DFT results

Crystal & Space group & Case & Theory & Result & experiment \\
\hline
Bi$_{2}$HfBa & R$\bar{3}$m & (0001) in-plane biaxial strain of +1% & LDA (VWN) & D(E) averaged from about 0.2 eV below to about 0.2 eV above E$_{F}$ 0.255 states/eV per atom; mean magnitude of the group velocity on the Fermi surface 5.242 10⁵ m/s & - \\
Pd & Fm-3m & -1.5% biaxial strain in the (111) plane & TPSS & D(E) averaged from about 0.2 eV below to about 0.2 eV above E$_{F}$ 2.128 states/eV per atom; mean magnitude of the group velocity on the Fermi surface 3.000 10⁵ m/s; direction-averaged ω$_{p}$ 7.499 eV; Drude ħω_p (ab-plane component) 7.723 eV; bare c-axis plasma frequency ω$_{p}$,c 7.030 eV; direction-averaged ρλ 4.198 10⁻¹⁶ Ω m² & unstrained Pd (Fm-3m): plasma energy 5.5 eV, plasma energy 6.5 eV (crystalline, Drude range up to 0.16 eV, damping 0.16 eV, optical), plasma energy 5.67 eV (from infrared Drude fit, optical) \\